* ClScTe, 2D slab: r2SCAN computed bandgap energy 1.36 eV
* Cd3S4Se2Zn3 in C2/m: PBEsol E_form -0.49 eV atom⁻¹
* NiO4Sr3 in R-3c, using the Ba3NiO4 cell parameters: PBEsol total magnetic moment per atom 0.25 μ_B/atom
* Fe2MnRh6Ti3 in C2/m: PET-OMat-S (machine-learned potential) (remark: not the ground state) lowest zone-center optical phonon frequency (negative if imaginary) 21.12 cm⁻¹
* AuCoCu4Sn6 in P-3m1, at a pressure of 10 GPa: TM electronic density of states near the Fermi level (within about 0.4 eV) 0.378 states/eV per atom
* I6PbPd in R-3m: PBEsol atomic volume 40.0 Å³/atom
* Al3Co2 in P-3m1: PET-OMat-S (machine-learned potential) E_form -0.45 eV atom⁻¹
* MgScInSiO6 in R3, on the lattice of MgAlInSiO6: HSE12s computed smallest valence-to-conduction band gap at the same k-point 6.052 eV
* 6R-tantalum(IV) sulfide, applied [11-20]–[0001] shear of +3.6%: rev-vdW-DF2 electronic density of states near the Fermi level (within about 0.2 eV) 0.577 states/eV per atom, strain energy 1.320 meV atom⁻¹, τ 0.617 GPa
* B2In2P3Sb in R3m: v2-sregTM computed bandgap energy 0.00 eV
* C8H6F4 in P-1: rVV10 (remark: doubtful) hole conductivity effective mass (directional harmonic mean) 5.809 mₑ
* NbRu4Al in F-43m: PET-OMat-S (machine-learned potential) lowest zone-center optical phonon frequency (negative if imaginary) -67.94 cm⁻¹
* Bi4STe5 in Cm: MACE-MPA-0+D3(BJ) (machine-learned potential) (remark: without LO-TO splitting) top zone-centre optical mode 203 cm⁻¹
* Ba2MnNPt in P4/mmm, at a pressure of 4 GPa: PBEsol atomic volume 21.8 Å³/atom
* MnS8Ti in P422: PBEsol atomic volume 16.5 Å³/atom
* AsLa2Te in P6_3/mmc: PBEsol+SOC electronic density of states near the Fermi level (within about 0.2 eV) 0.528 states/eV per atom